Calculated properties

Calculations on an In atom (bonded to 5 O at 2.02 to 2.53 Å) in a-InGaZnO$_4$ at a low density of 5.24 g/cm³ (defect-free, quenched sample 3) with LAK on r2SCAN geometries (remark: such values missed their lab check, which had only other elements; a learned potential made the glass) yield a C_Q(¹¹⁵In) of -388 MHz.